Simulation summary

1. RhIn2 (Cmc21, No. 36): DFT-PBEsol bulk modulus 95 GPa
2. BaNbRhAs2 (I-4m2, No. 119): DFT-PBEsol bulk modulus 77 GPa
3. pyrite-type NiP2: DFT-PBEsol bulk modulus 165 GPa
4. M'-type LuTaO4: PET-OMAD-S (machine-learned potential) (remark: doubtful: this method may have relaxed the cell to another structure than the given one) bulk modulus 123 GPa
5. Zn3Ru (P63/mmc, No. 194): MACE-MPA-0 (machine-learned potential) bulk modulus 136 GPa
6. LaPdAgGa2 (I-4m2, No. 119): DFT-PBEsol bulk modulus 96 GPa
7. MgScZn (P-62m): PET-OMat-S (machine-learned potential) bulk modulus 60 GPa
8. Cu2TlGaS4 (I-4, No. 82): DFT-PBEsol bulk modulus 76 GPa
9. In4PAs3 (I-42m, No. 121): PET-OMAD-S (machine-learned potential) bulk modulus 55 GPa
10. Cs2CdCl2Br2 (I4/mmm, No. 139): DFT-PBEsol bulk modulus 18 GPa
11. Ba2CoIr3Cu2 (Pm): SevenNet-l3i5 (machine-learned potential) bulk modulus 82 GPa
12. Zr2CrFe3 (R-3m, No. 166): DFT-PBEsol (remark: not the ground state) bulk modulus 193 GPa
13. V2Mn3 (I4/mmm, No. 139): DFT-PBEsol bulk modulus 270 GPa
14. CaAuSi (P4/nmm, No. 129): MACE-MPA-0 (machine-learned potential) bulk modulus 67 GPa
15. SrNiGe3 (I4mm, No. 107): PET-OMat-S (machine-learned potential) bulk modulus 73 GPa
16. Fe4Pd3Pt (C222, No. 21): DFT-PBEsol bulk modulus 203 GPa
17. Pt2Pd2Mg (Immm): PET-OMat-S (machine-learned potential) bulk modulus 166 GPa
18. CaY2Pt3 (P4/mmm, No. 123): DFT-PBEsol bulk modulus 97 GPa
19. Cu8Ge (I4/mmm, No. 139): DFT-PBEsol bulk modulus 160 GPa
20. ScZr2Al (P4/mmm, No. 123): DFT-PBEsol bulk modulus 89 GPa
21. InGa4N5 (Imm2): PET-OMAD-S (machine-learned potential) bulk modulus 168 GPa
22. Ti2NiAu (P4mm, No. 99): DFT (LDA) bulk modulus 186 GPa
23. Sn3Si5 (R3m, No. 160): PET-MAD-S 1.6 (machine-learned potential) bulk modulus 63 GPa
24. K2SiCl6 (Fm-3m, No. 225): WC bulk modulus 16 GPa